DFT results

| crystal | symmetry | functional | magnetic moment [μ_B/atom] |
|---|---|---|---|
| orthorhombic In<sub>2</sub>AlN<sub>3</sub> | Cmc2<sub>1</sub>, #36 | r²SCAN | 0.00 |